Calculated properties

crystal & space group & case & functional & remark & result \\
\hline
diamond-cubic germanium & - & pair made of substitutional C and substitutional C, net spin 1 μB at charge -1 and 0 μB at charge -2 & HISS & the spin is unsure; the pair isn't bound at some charges; such values missed their lab check & 0 K emission peak width (FWHM) for capture of a VBM hole by the -2 charge state 0.14 eV \\
ordered Mg$_{0.75}$Cd$_{0.25}$Te & P$\bar{4}$3m & Co on the Mg site, an ordered alloy & r2SCAN+rVV10 with HSE06 band edges & this method missed its lab check on levels & zero-phonon line for hole capture in charge state -1 2.16 eV; lattice relaxation energy for hole capture by the -1 charge state 0.19 eV; mean energy of the phonons coupled to hole capture by a centre of charge -1 23 meV; Huang–Rhys factor S (lower bound, hole capture, q = -1) 8.4; classical barrier ΔE$_{b}$ for non-radiative hole capture in the -1 charge state 4.99 eV; 300 K emission peak width (FWHM) for capture of a VBM hole by the -1 charge state 0.24 eV \\
IrAl & Pm$\bar{3}$m & Sc diffusion via vacancies, on Ir's site, paired with a vacancy of Ir & RPBE on r2SCAN geometries & not checked against measurements; an upper bound; activation energies built on it missed their lab check & barrier to long-range 3D migration 4.48 eV; highest transition-state energy among the impurity hops, referenced to the ground-state impurity–vacancy complex 1.69 eV \\
ZB gallium monoarsenide & - & pair made of a Ga antisite on the As site and S on the As site, charge +1, spin 1, about Cs symmetry, nucleus: As with 4 Ga at 2.45 to 2.47 Å, 4.02 Å from the atom with the most spin, mean of 2 alike & PBEsol on HSE06 geometries & the ground state is unsure & quadrupole coupling constant e²qQ/h of ⁷⁵As 14.3 MHz; spin density integrated over the atom's Voronoi cell 0.063 electrons \\